Computed values

At the HSE06 ΔSCF on r2SCAN geometries level, amorphous In-Ga-Zn oxide (In:Ga:Zn = 1:1:2) (defect-free, quenched sample 6) (remark: such values missed their lab check; a learned potential made the glass) shows an offset of the average oxygen 1s minus indium 3d binding-energy difference from the crystalline In2O3 value of 0.06 eV, a shift in the mean binding-energy separation (O 1s minus Ga 2p) with respect to crystalline β-Ga2O3 of -0.34 eV and an offset of the average oxygen 1s minus zinc 2p binding-energy difference from the crystalline ZnO value of -0.36 eV.
According to HSE06 ΔSCF on r2SCAN geometries, a-InGaZnO4 at a low density of 4.75 g/cm³ (defect-free, quenched sample 4) (remark: such values missed their lab check; a learned potential made the glass) has an offset of the average oxygen 1s minus indium 3d binding-energy difference from the crystalline In2O3 value of 0.04 eV, a shift in the mean binding-energy separation (O 1s minus Ga 2p) with respect to crystalline β-Ga2O3 of -0.14 eV and an offset of the average oxygen 1s minus zinc 2p binding-energy difference from the crystalline ZnO value of -0.22 eV.